crystal; symmetry; system; method; rise of the phonon-limited resistivity with temperature at 300 K in r2SCAN, with any correction for spin-orbit coupling [% per K]
Ni4InSb; P-6m2; spin-orbit: if heavy; Ziman's formula (on r2SCAN's electron-phonon coupling, with PBEsol's spin-orbit correction); 0.345
Pb5Se6; C2/m; -; Ziman's formula (on r2SCAN's electron-phonon coupling, with PBEsol's spin-orbit correction); 0.341
Ta2MoS6; Cm; -; Ziman's formula (on r2SCAN's electron-phonon coupling, with PBEsol's spin-orbit correction); 0.357
LiOsGe4; I4/mcm; -; Ziman's formula (on r2SCAN's electron-phonon coupling, with PBEsol's spin-orbit correction); 0.358
YHf2N3; P-3m1; -; Ziman's formula (on r2SCAN's electron-phonon coupling, with PBEsol's spin-orbit correction); 0.434
La2InTe; Cmcm; -; Ziman's formula (on r2SCAN's electron-phonon coupling, with PBEsol's spin-orbit correction); 0.343
Zr2BSb; P6_3/mmc; spin-orbit: if heavy; Ziman's formula (on r2SCAN's electron-phonon coupling, with PBEsol's spin-orbit correction); 0.380
Ti2ReB2; P4/mbm; -; Ziman's formula (on r2SCAN's electron-phonon coupling, with PBEsol's spin-orbit correction); 0.468
HfPdCu; I4mm; -; Ziman's formula (on r2SCAN's electron-phonon coupling, with PBEsol's spin-orbit correction); 0.350
Ir5Pt4; I4/mmm; -; Ziman's formula (on r2SCAN's electron-phonon coupling, with PBEsol's spin-orbit correction); 0.353
AgSbTe; C2/m; -; Ziman's formula (on r2SCAN's electron-phonon coupling, with PBEsol's spin-orbit correction); 0.340
Mg2PtSi; P63/mmc; -; Ziman's formula (on r2SCAN's electron-phonon coupling, with PBEsol's spin-orbit correction); 0.377